First-principles data

Quantum ESPRESSO (PBE, equivalent core) gives a surface of H3CO–Si–Si(CH2)–CH3 dimers at a strain of +1% a Si 2p shift of the left atom of 0.86 eV and a Si 2p shift of the right atom of 0.17 eV.
VASP (PBE, initial state) predicts that H–Si–Si–NH2 dimers at +0.5% strain has a Si 2p shift of the left atom of -0.01 eV and a Si 2p shift of the right atom of 0.32 eV.